First-principles data

Compound & Symmetry & Theory & Formation energy [eV/atom] \\
\hline
I-Cu2WS4 & I-42m & r2SCAN+D4 & -0.5 \\
CrNbRuSe6 & C2/m & r2SCAN+rVV10 & -0.7 \\